Relaxed structures from a DFT study of cyclo[CCHCHCHCH] adsorbed on Ir(211) precovered with 5.5 O per nm²

They can include metastable forms and reference structures, such as a clean host or a free molecule. Learned potentials proposed many of the starting structures, and made any amorphous part.

A slab (C5H4Ir72O6), relaxed in rev-vdW-DF2 with the first 36 atoms held:
87
Lattice="10.5678 0 0 -2.1136 10.3543 0 0 0 25" pbc="T T F"
Ir 9.511 0.863 6
Ir 7.397 2.589 6
Ir 5.284 4.314 6
Ir 3.17 6.04 6
Ir 1.057 7.766 6
Ir -1.057 9.492 6
Ir 3.523 0 6.788
Ir 1.409 1.726 6.788
Ir -0.705 3.451 6.788
Ir 7.75 5.177 6.788
Ir 5.636 6.903 6.788
Ir 3.523 8.629 6.788
Ir 5.988 0.863 7.575
Ir 3.875 2.589 7.575
Ir 1.761 4.314 7.575
Ir -0.352 6.04 7.575
Ir 8.102 7.766 7.575
Ir 5.988 9.492 7.575
Ir 0 0 8.363
Ir 8.454 1.726 8.363
Ir 6.341 3.451 8.363
Ir 4.227 5.177 8.363
Ir 2.114 6.903 8.363
Ir 0 8.629 8.363
Ir 2.466 0.863 9.151
Ir 0.352 2.589 9.151
Ir 8.806 4.314 9.151
Ir 6.693 6.04 9.151
Ir 4.579 7.766 9.151
Ir 2.466 9.492 9.151
Ir 7.045 0 9.938
Ir 4.932 1.726 9.938
Ir 2.818 3.451 9.938
Ir 0.705 5.177 9.938
Ir -1.409 6.903 9.938
Ir 7.045 8.629 9.938
Ir 9.497 0.849 10.685
Ir 7.383 2.584 10.7
Ir 5.269 4.298 10.697
Ir 3.156 6.025 10.688
Ir 1.037 7.76 10.707
Ir -1.066 9.475 10.702
Ir 1.397 1.711 11.478
Ir 9.832 3.457 11.503
Ir 7.734 5.164 11.49
Ir 5.643 6.877 11.494
Ir 3.483 8.627 11.506
Ir 1.398 10.34 11.457
Ir 6.022 0.87 12.254
Ir 3.868 2.594 12.295
Ir 1.754 4.338 12.27
Ir -0.365 6.039 12.288
Ir 8.107 7.756 12.306
Ir 6.007 9.485 12.274
Ir 4.213 5.205 13.049
Ir 10.544 0.019 13.063
Ir 8.479 1.707 13.053
Ir 6.354 3.48 13.086
Ir 2.131 6.884 13.079
Ir -0.021 8.597 13.125
Ir 2.429 0.935 13.841
Ir 0.339 2.574 13.776
Ir 4.56 7.732 13.767
Ir 2.5 9.487 13.913
Ir 8.797 4.25 13.967
Ir 6.656 6.048 13.955
Ir 4.952 1.827 14.602
Ir 2.792 3.408 14.572
Ir -1.338 6.909 14.65
Ir 4.932 10.266 14.579
Ir 0.733 5.226 14.652
Ir 7.064 8.724 14.662
O 0.633 9.546 14.807
C 6.199 3.364 15.198
C 7.634 3.215 15.609
C 5.831 4.75 15.625
O 5.309 0.177 15.667
H 8.085 2.253 15.852
O 2.123 4.523 15.927
H 4.813 5.046 15.871
O 8.388 8.123 15.926
O -0.067 6.327 16.017
O 6.215 9.887 15.982
C 8.12 4.463 16.095
C 6.992 5.424 16.099
H 8.986 4.59 16.746
H 6.99 6.307 16.738

A slab (C5H4Ir72O6), relaxed in rev-vdW-DF2 with the first 36 atoms held:
87
Lattice="10.5678 0 0 -2.1136 10.3543 0 0 0 25" pbc="T T F"
Ir 9.511 0.863 6
Ir 7.397 2.589 6
Ir 5.284 4.314 6
Ir 3.17 6.04 6
Ir 1.057 7.766 6
Ir -1.057 9.492 6
Ir 3.523 0 6.788
Ir 1.409 1.726 6.788
Ir -0.705 3.451 6.788
Ir 7.75 5.177 6.788
Ir 5.636 6.903 6.788
Ir 3.523 8.629 6.788
Ir 5.988 0.863 7.575
Ir 3.875 2.589 7.575
Ir 1.761 4.314 7.575
Ir -0.352 6.04 7.575
Ir 8.102 7.766 7.575
Ir 5.988 9.492 7.575
Ir 0 0 8.363
Ir 8.454 1.726 8.363
Ir 6.341 3.451 8.363
Ir 4.227 5.177 8.363
Ir 2.114 6.903 8.363
Ir 0 8.629 8.363
Ir 2.466 0.863 9.151
Ir 0.352 2.589 9.151
Ir 8.806 4.314 9.151
Ir 6.693 6.04 9.151
Ir 4.579 7.766 9.151
Ir 2.466 9.492 9.151
Ir 7.045 0 9.938
Ir 4.932 1.726 9.938
Ir 2.818 3.451 9.938
Ir 0.705 5.177 9.938
Ir -1.409 6.903 9.938
Ir 7.045 8.629 9.938
Ir 9.497 0.848 10.688
Ir 7.381 2.573 10.697
Ir 5.276 4.298 10.702
Ir 3.158 6.018 10.691
Ir 1.042 7.756 10.707
Ir -1.064 9.467 10.704
Ir 1.403 10.346 11.443
Ir 1.403 1.702 11.475
Ir 9.837 3.449 11.493
Ir 7.739 5.154 11.492
Ir 5.643 6.868 11.515
Ir 3.505 8.612 11.487
Ir 5.993 0.859 12.293
Ir 3.864 2.602 12.283
Ir 1.756 4.337 12.285
Ir -0.357 6.045 12.312
Ir 8.105 7.747 12.285
Ir 6.005 9.493 12.271
Ir 8.488 1.715 13.045
Ir 10.534 0.011 13.075
Ir 6.372 3.462 13.088
Ir 4.202 5.196 13.059
Ir 2.138 6.882 13.073
Ir -0.013 8.601 13.143
Ir 2.455 0.849 13.778
Ir 0.37 2.56 13.762
Ir 4.564 7.76 13.783
Ir 2.511 9.502 13.846
Ir 8.842 4.28 13.945
Ir 6.631 6.009 13.976
Ir 0.801 5.14 14.644
Ir 9.123 7.003 14.634
Ir 7.086 8.666 14.648
Ir 4.868 10.33 14.579
Ir 5.069 1.786 14.667
Ir 2.753 3.36 14.663
O 0.754 9.504 14.847
C 6.366 3.303 15.184
C 7.791 3.209 15.616
C 5.918 4.664 15.624
O -0.025 6.415 15.835
H 8.281 2.268 15.865
H 4.889 4.886 15.902
O 6.128 9.909 15.907
O 3.877 2.504 16.02
O 1.973 4.496 16.043
O 8.321 8.114 16.03
C 8.215 4.481 16.098
C 7.044 5.389 16.107
H 9.086 4.654 16.73
H 6.999 6.259 16.761

A slab (C5H4Ir72O6), relaxed in rev-vdW-DF2 with the first 36 atoms held:
87
Lattice="10.5678 0 0 -2.1136 10.3543 0 0 0 25" pbc="T T F"
Ir 9.511 0.863 6
Ir 7.397 2.589 6
Ir 5.284 4.314 6
Ir 3.17 6.04 6
Ir 1.057 7.766 6
Ir -1.057 9.492 6
Ir 3.523 0 6.788
Ir 1.409 1.726 6.788
Ir -0.705 3.451 6.788
Ir 7.75 5.177 6.788
Ir 5.636 6.903 6.788
Ir 3.523 8.629 6.788
Ir 5.988 0.863 7.575
Ir 3.875 2.589 7.575
Ir 1.761 4.314 7.575
Ir -0.352 6.04 7.575
Ir 8.102 7.766 7.575
Ir 5.988 9.492 7.575
Ir 0 0 8.363
Ir 8.454 1.726 8.363
Ir 6.341 3.451 8.363
Ir 4.227 5.177 8.363
Ir 2.114 6.903 8.363
Ir 0 8.629 8.363
Ir 2.466 0.863 9.151
Ir 0.352 2.589 9.151
Ir 8.806 4.314 9.151
Ir 6.693 6.04 9.151
Ir 4.579 7.766 9.151
Ir 2.466 9.492 9.151
Ir 7.045 0 9.938
Ir 4.932 1.726 9.938
Ir 2.818 3.451 9.938
Ir 0.705 5.177 9.938
Ir -1.409 6.903 9.938
Ir 7.045 8.629 9.938
Ir 9.5 0.857 10.702
Ir 7.398 2.591 10.683
Ir 5.265 4.304 10.721
Ir 3.152 6.027 10.734
Ir 1.05 7.75 10.726
Ir -1.06 9.478 10.714
Ir 3.523 0.001 11.462
Ir 1.379 1.718 11.479
Ir 9.836 3.436 11.501
Ir 7.742 5.157 11.519
Ir 5.645 6.885 11.454
Ir 3.523 8.627 11.479
Ir 5.976 0.862 12.278
Ir 3.887 2.591 12.272
Ir 1.8 4.329 12.287
Ir -0.343 6.051 12.259
Ir 8.111 7.782 12.27
Ir 5.971 9.504 12.266
Ir 0.006 0.003 13.1
Ir 8.434 1.699 13.072
Ir 6.335 3.408 13.064
Ir -0.021 8.656 13.104
Ir 4.221 5.172 13.175
Ir 2.091 6.904 13.244
Ir 2.428 0.857 13.754
Ir 0.356 2.538 13.823
Ir 4.619 7.773 13.754
Ir 2.454 9.498 13.836
Ir 8.738 4.205 13.934
Ir 6.702 6.045 13.867
Ir 2.78 3.37 14.59
Ir 0.672 5.053 14.571
Ir 9.117 6.927 14.616
Ir 7.071 8.714 14.575
Ir 7.026 0.03 14.669
Ir 4.989 1.704 14.658
O 4.905 6.063 14.904
C 1.528 8.251 15.126
O -0.504 3.545 15.385
O 7.92 5.43 15.39
C 2.031 6.971 15.595
C 0.115 8.343 15.593
H 3.079 6.748 15.796
H -0.333 9.311 15.827
O 3.984 2.868 15.935
O 6.224 9.616 15.982
O 6.173 1.072 16.054
C 0.972 6.252 16.314
C -0.203 7.149 16.364
H 1.217 5.606 17.162
H -0.879 7.164 17.223

A slab (C5H4Ir72O6), relaxed in rev-vdW-DF2 with the first 36 atoms held:
87
Lattice="10.5678 0 0 -2.1136 10.3543 0 0 0 25" pbc="T T F"
Ir 9.511 0.863 6
Ir 7.397 2.589 6
Ir 5.284 4.314 6
Ir 3.17 6.04 6
Ir 1.057 7.766 6
Ir -1.057 9.492 6
Ir 3.523 0 6.788
Ir 1.409 1.726 6.788
Ir -0.705 3.451 6.788
Ir 7.75 5.177 6.788
Ir 5.636 6.903 6.788
Ir 3.523 8.629 6.788
Ir 5.988 0.863 7.575
Ir 3.875 2.589 7.575
Ir 1.761 4.314 7.575
Ir -0.352 6.04 7.575
Ir 8.102 7.766 7.575
Ir 5.988 9.492 7.575
Ir 0 0 8.363
Ir 8.454 1.726 8.363
Ir 6.341 3.451 8.363
Ir 4.227 5.177 8.363
Ir 2.114 6.903 8.363
Ir 0 8.629 8.363
Ir 2.466 0.863 9.151
Ir 0.352 2.589 9.151
Ir 8.806 4.314 9.151
Ir 6.693 6.04 9.151
Ir 4.579 7.766 9.151
Ir 2.466 9.492 9.151
Ir 7.045 0 9.938
Ir 4.932 1.726 9.938
Ir 2.818 3.451 9.938
Ir 0.705 5.177 9.938
Ir -1.409 6.903 9.938
Ir 7.045 8.629 9.938
Ir 9.484 0.848 10.715
Ir 7.396 2.558 10.722
Ir 5.266 4.297 10.694
Ir 3.156 6.033 10.72
Ir 1.047 7.751 10.712
Ir -1.069 9.476 10.701
Ir -0.689 3.465 11.419
Ir 1.388 1.706 11.477
Ir 7.743 5.151 11.471
Ir 5.607 6.887 11.497
Ir 3.506 8.616 11.519
Ir 1.4 10.33 11.486
Ir 5.992 0.869 12.31
Ir 3.885 2.592 12.284
Ir 1.764 4.317 12.299
Ir -0.357 6.04 12.29
Ir 8.117 7.778 12.271
Ir 5.985 9.522 12.303
Ir 8.472 1.736 13.137
Ir 6.324 3.472 13.07
Ir 4.23 5.173 13.097
Ir 2.107 6.89 13.102
Ir 0.004 8.643 13.112
Ir -2.102 10.343 13.088
Ir 2.459 0.869 13.767
Ir 0.361 2.559 13.795
Ir 8.774 4.299 13.797
Ir 6.718 5.989 13.76
Ir 4.635 7.73 13.876
Ir 2.407 9.469 13.861
Ir 4.88 1.84 14.605
Ir -1.377 6.874 14.65
Ir 7.071 8.622 14.576
Ir 2.815 3.441 14.665
Ir 0.705 5.231 14.661
Ir 5.033 10.233 14.664
O 9.188 2.617 14.885
O 6.383 1.293 15.73
C 4.063 8.873 15.795
O 1.875 4.461 15.999
O 8.208 8.046 15.95
C 2.611 9.082 16.004
O 4.006 2.771 16.062
O -0.291 6.152 16.065
C 4.377 7.547 16.244
H 2.286 10.038 16.433
H 5.373 7.178 16.488
C 2.131 7.866 16.652
C 3.166 6.977 16.795
H 1.116 7.723 17.015
H 3.11 5.999 17.267

A slab (C5H4Ir72O6), relaxed in rev-vdW-DF2 with the first 36 atoms held:
87
Lattice="10.5678 0 0 -2.1136 10.3543 0 0 0 25" pbc="T T F"
Ir 9.511 0.863 6
Ir 7.397 2.589 6
Ir 5.284 4.314 6
Ir 3.17 6.04 6
Ir 1.057 7.766 6
Ir -1.057 9.492 6
Ir 3.523 0 6.788
Ir 1.409 1.726 6.788
Ir -0.705 3.451 6.788
Ir 7.75 5.177 6.788
Ir 5.636 6.903 6.788
Ir 3.523 8.629 6.788
Ir 5.988 0.863 7.575
Ir 3.875 2.589 7.575
Ir 1.761 4.314 7.575
Ir -0.352 6.04 7.575
Ir 8.102 7.766 7.575
Ir 5.988 9.492 7.575
Ir 0 0 8.363
Ir 8.454 1.726 8.363
Ir 6.341 3.451 8.363
Ir 4.227 5.177 8.363
Ir 2.114 6.903 8.363
Ir 0 8.629 8.363
Ir 2.466 0.863 9.151
Ir 0.352 2.589 9.151
Ir 8.806 4.314 9.151
Ir 6.693 6.04 9.151
Ir 4.579 7.766 9.151
Ir 2.466 9.492 9.151
Ir 7.045 0 9.938
Ir 4.932 1.726 9.938
Ir 2.818 3.451 9.938
Ir 0.705 5.177 9.938
Ir -1.409 6.903 9.938
Ir 7.045 8.629 9.938
Ir 9.499 0.849 10.696
Ir 7.382 2.577 10.702
Ir 5.276 4.297 10.702
Ir 3.159 6.026 10.696
Ir 1.042 7.753 10.699
Ir -1.067 9.475 10.699
Ir 1.4 1.7 11.481
Ir 9.84 3.45 11.489
Ir 7.741 5.166 11.5
Ir 5.64 6.879 11.49
Ir 3.499 8.614 11.482
Ir 1.387 10.327 11.502
Ir 6.007 0.871 12.26
Ir 3.88 2.608 12.26
Ir 1.757 4.342 12.279
Ir -0.364 6.035 12.295
Ir 8.1 7.752 12.294
Ir 6.016 9.493 12.279
Ir 0.011 0.005 13.089
Ir 8.478 1.697 13.063
Ir 6.349 3.461 13.108
Ir 4.195 5.194 13.063
Ir 2.117 6.915 13.088
Ir 0.003 8.632 13.096
Ir 2.437 0.86 13.832
Ir 0.319 2.579 13.758
Ir 4.577 7.73 13.759
Ir 2.469 9.462 13.831
Ir 8.808 4.277 13.958
Ir 6.657 6.032 13.958
Ir 2.753 3.432 14.562
Ir -1.314 7.02 14.647
Ir 4.928 10.285 14.563
Ir 4.972 1.775 14.659
Ir 0.776 5.234 14.666
Ir 7.089 8.707 14.666
C 6.239 3.325 15.212
O 3.153 1.728 15.606
C 7.675 3.211 15.621
C 5.844 4.71 15.622
O 3.178 10.339 15.605
H 8.152 2.261 15.862
H 4.819 4.987 15.867
O 2.005 4.513 15.994
O -0.058 6.372 15.984
O 8.368 8.118 15.986
O 6.136 9.767 15.994
C 8.139 4.475 16.085
C 6.993 5.414 16.086
H 9.007 4.628 16.727
H 6.971 6.295 16.727

A slab (Ir72O6), relaxed in rev-vdW-DF2 with the first 36 atoms held:
78
Lattice="10.5678 0 0 -2.1136 10.3543 0 0 0 25" pbc="T T F"
Ir 9.511 0.863 6
Ir 7.397 2.589 6
Ir 5.284 4.314 6
Ir 3.17 6.04 6
Ir 1.057 7.766 6
Ir -1.057 9.492 6
Ir 3.523 0 6.788
Ir 1.409 1.726 6.788
Ir -0.705 3.451 6.788
Ir 7.75 5.177 6.788
Ir 5.636 6.903 6.788
Ir 3.523 8.629 6.788
Ir 5.988 0.863 7.575
Ir 3.875 2.589 7.575
Ir 1.761 4.314 7.575
Ir -0.352 6.04 7.575
Ir 8.102 7.766 7.575
Ir 5.988 9.492 7.575
Ir 0 0 8.363
Ir 8.454 1.726 8.363
Ir 6.341 3.451 8.363
Ir 4.227 5.177 8.363
Ir 2.114 6.903 8.363
Ir 0 8.629 8.363
Ir 2.466 0.863 9.151
Ir 0.352 2.589 9.151
Ir 8.806 4.314 9.151
Ir 6.693 6.04 9.151
Ir 4.579 7.766 9.151
Ir 2.466 9.492 9.151
Ir 7.045 0 9.938
Ir 4.932 1.726 9.938
Ir 2.818 3.451 9.938
Ir 0.705 5.177 9.938
Ir -1.409 6.903 9.938
Ir 7.045 8.629 9.938
Ir 9.495 0.848 10.702
Ir 7.382 2.568 10.698
Ir 5.274 4.293 10.713
Ir 3.155 6.019 10.696
Ir 1.035 7.75 10.723
Ir -1.068 9.462 10.714
Ir 1.4 10.351 11.442
Ir 1.399 1.7 11.478
Ir 9.848 3.44 11.465
Ir 7.738 5.155 11.461
Ir 5.622 6.882 11.47
Ir 3.497 8.615 11.486
Ir 6.004 0.878 12.278
Ir 3.87 2.6 12.288
Ir 1.761 4.322 12.291
Ir -0.344 6.06 12.313
Ir 8.114 7.766 12.296
Ir 6.006 9.498 12.272
Ir 10.535 0.021 13.096
Ir 8.46 1.756 13.109
Ir 6.366 3.458 13.107
Ir 4.236 5.178 13.109
Ir 2.14 6.882 13.085
Ir -0.006 8.608 13.17
Ir 2.437 0.872 13.803
Ir 0.344 2.564 13.764
Ir 8.809 4.304 13.771
Ir 6.664 6.019 13.762
Ir 4.575 7.735 13.77
Ir 2.529 9.527 13.849
Ir 6.99 0.002 14.581
Ir 5.03 1.713 14.604
Ir 2.772 3.482 14.642
Ir 7.069 8.597 14.643
Ir 0.736 5.126 14.654
Ir 9.056 6.881 14.662
O 0.757 9.52 14.867
O 4.199 2.792 15.874
O -0.187 6.25 15.918
O 6.115 9.85 15.886
O 1.924 4.483 16.053
O 8.15 7.873 16.067
